{"formula": "the first transition state in the aqueous cleavage of the W-N bond of WO2(OH)-NHWO2OH (a cluster model of the oxidised surface of a nitride of W) by HF", "case": "3 further explicit waters, etchant at 1 mol/L, a path on which the metal first binds the new group; at this point: W-F forms", "xc": "B3LYP-D4/C-PCM", "W–N_LG distance (LG: leaving group) [angstrom]": 2.380, "imaginary frequency (absolute value) [cm-1]": 92, "internuclear distance of the nascent W–F bond [angstrom]": 2.786, "bond angle between the attacking and departing groups [deg]": 91}